DFT results

- hexagonal Hf₅Ga₃ (space group P6₃/mcm, No. 193), V_{Ga}×, supercell of 32 atoms, under gallium-rich conditions: DFT-PBE E_f 3.20 eV
- tetragonal SnSSe (space group I4₁md, No. 109), Hᵢ×, 24-atom simulation cell, with respect to the elemental phases: AM05 (remark: doubtful: it includes the strain energy of another functional's geometry) E_f 0.33 eV